Computed values

Within PBEsol+DMFT, MoRu₄Al₃ in P4/mmm is found to have a largest local d moment surviving at long times in the paramagnet of 0.049 μB and a maximum instantaneous local moment of a d shell of 1.697 μB.
Within PBEsol+DMFT, ZrV₂Ga₄ in I4/mmm is found to have a largest local d moment surviving at long times in the paramagnet of 0.227 μB, a maximum instantaneous local moment of a d shell of 1.905 μB and a ratio of the quasiparticle effective mass to the band mass of 1.233.
Within PBEsol+DMFT, the point defect S(P) (next to 3 Fe and 6 Ti) in TiFeP in P6̄2m (1-in-9 replacement) is found to have a largest local d moment surviving at long times in the paramagnet of 0.398 μB and a maximum instantaneous local moment of a d shell of 1.736 μB.
a (101)-oriented FeZn surface in P4/mmm (slab thickness = 10.5 Å) was studied in PBEsol+DMFT, where its largest local d moment surviving at long times in the paramagnet equals 2.099 μB and its maximum instantaneous local moment of a d shell equals 2.459 μB.
The point defect V(O)× (next to 1 Al, 1 Ga and 2 Ni) in NiGaAlO₄ in Imma (simulation box of 28 atoms) was studied in PBEsol+DMFT (remark: not the ground state), where its largest local d moment surviving at long times in the paramagnet equals 1.863 μB and its maximum instantaneous local moment of a d shell equals 1.899 μB.
Within PBEsol+DMFT, the point defect N(S) (site 2 of 6) in NbW₃S₆Te₂ in P3m1 (1-in-18 replacement) is found to have a largest local d moment surviving at long times in the paramagnet of 0.219 μB and a maximum instantaneous local moment of a d shell of 1.692 μB.
Within PBEsol+DMFT, Mn substituting for Fe in La2FeIr3P4 in P-4m2 (1 in 4) is found to have a largest local d moment surviving at long times in the paramagnet of 1.905 μB and a maximum instantaneous local moment of a d shell of 2.624 μB.
Within PBEsol+DMFT, the point defect Ge(Pd)× in CaCoPdGe₂ in I4̄m2 (simulation box of 25 atoms) is found to have a largest local d moment surviving at long times in the paramagnet of 0.435 μB and a maximum instantaneous local moment of a d shell of 1.448 μB.
NbTe₃ in P2₁/m was studied in PBEsol+DMFT, where its largest local d moment surviving at long times in the paramagnet equals 0.170 μB, its maximum instantaneous local moment of a d shell equals 1.758 μB and its ratio of the quasiparticle effective mass to the band mass equals 1.093.
A neutral O vacancy in 2H-AgNiO2 in P63/mmc (32-atom cell) was studied in PBEsol+DMFT (remark: doubtful: the cells may differ in a second way, such as a distortion that only some of them made, so their differences needn't come from the stated change), where its largest local d moment surviving at long times in the paramagnet equals 1.786 μB and its maximum instantaneous local moment of a d shell equals 1.850 μB.
Within PBEsol+DMFT, the point defect Pb(Ti) in MAX-phase Ti₂AlN (25% Pb doping) is found to have a largest local d moment surviving at long times in the paramagnet of 0.175 μB and a maximum instantaneous local moment of a d shell of 1.567 μB.
V₃S₄ in P6₃/m was studied in PBEsol+DMFT, where its largest local d moment surviving at long times in the paramagnet equals 0.444 μB and its maximum instantaneous local moment of a d shell equals 1.889 μB.
Ir₃Rh₁₅Al₁₆Ga₂ in C2/m (pair in the far arrangement) was studied in PBEsol+DMFT, where its largest local d moment surviving at long times in the paramagnet equals 0.051 μB and its maximum instantaneous local moment of a d shell equals 1.132 μB.
Ni₆AgCu in P1̄ was studied in PBEsol+DMFT, where its largest local d moment surviving at long times in the paramagnet equals 0.370 μB, its maximum instantaneous local moment of a d shell equals 1.024 μB and its ratio of the quasiparticle effective mass to the band mass equals 2.500.
The (100) surface of TlCuF3 in I4/mcm (5.9 Å film) was studied in PBEsol+DMFT, where its largest local d moment surviving at long times in the paramagnet equals 0.942 μB and its maximum instantaneous local moment of a d shell equals 0.977 μB.
CoPdMnNi in C2/m was studied in PBEsol+DMFT, where its largest local d moment surviving at long times in the paramagnet equals 3.059 μB and its maximum instantaneous local moment of a d shell equals 3.353 μB.